First-principles data

Formula	System	Theory	Remark	Result
gaseous MeNO2	name: nitromethane	ωB97M-V//ωB97X-D3(BJ)	-	energy of the relaxed cation relative to the cation at the neutral geometry -0.32 eV
gaseous CH2FO	name: fluoromethoxy radical	ωB97M-V//ωB97X-D3(BJ)	-	cation relaxation energy (E_rearranged − E_neutral geometry) -5.15 eV; energy change of the anion on relaxation from the neutral geometry -0.34 eV
gaseous ZnH(hmds)	name: (bis(trimethylsilyl)amido)hydridozinc	ωB97M-V//ωB97X-D3(BJ)	-	energy of the relaxed cation relative to the cation at the neutral geometry -0.45 eV
gaseous SF5Br	name: bromopentafluorosulfur	ωB97M-V//ωB97X-D3(BJ)	-	energy of the relaxed cation relative to the cation at the neutral geometry -0.62 eV; energy change of the anion on relaxation from the neutral geometry -1.55 eV
gaseous GaMe2(nBu)	name: butyldimethylgallium	ωB97M-V//ωB97X-D3(BJ)	-	energy of the relaxed cation relative to the cation at the neutral geometry -0.94 eV
gaseous Fe(CO)2(NO)	name: dicarbonyl(nitrosyl)iron	ωB97M-V//ωB97X-D3(BJ)	spin-contaminated	energy of the relaxed cation relative to the cation at the neutral geometry -0.54 eV
gaseous In(OiPr)3	name: triisopropoxoindium	ωB97M-V//ωB97X-D3(BJ)	-	energy of the relaxed cation relative to the cation at the neutral geometry -0.83 eV
gaseous Sb(SH)3	name: tris(sulfanyl)antimony	ωB97M-V//ωB97X-D3(BJ)	-	energy of the relaxed cation relative to the cation at the neutral geometry -0.41 eV; energy change of the anion on relaxation from the neutral geometry -1.06 eV
gaseous GeOF	name: fluorooxogermanium	ωB97M-V//ωB97X-D3(BJ)	spin-contaminated	energy of the relaxed cation relative to the cation at the neutral geometry -0.89 eV
gaseous GaCl2(OH2)	name: aquadichlorogallium	ωB97M-V//ωB97X-D3(BJ)	-	energy of the relaxed cation relative to the cation at the neutral geometry -1.61 eV; anion ΔE_relax (neutral geometry → loosely bound fragments) -1.16 eV
gaseous BMe2(OSiMe3)	name: dimethyl(trimethylsiloxy)borane	ωB97M-V//ωB97X-D3(BJ)	-	energy of the relaxed cation relative to the cation at the neutral geometry -0.67 eV
gaseous ZrF4	name: zirconium tetrafluoride	ωB97M-V//ωB97X-D3(BJ)	-	energy of the relaxed cation relative to the cation at the neutral geometry -1.25 eV